monoclinic ZrO2 (P21/c), F on O's site, charge 0, spin 1/2, on the O site with 3 Zr at a mean 2.09 Å, about C1 symmetry, nucleus: Zr with 7 O at 2.07 to 2.29 Å, 3.32 Å from the atom with the most spin by DD-PBE0 on HSE06 geometries (remark: not checked against measurements) => ⁹¹Zr quadrupole coupling constant CQ -21.8 MHz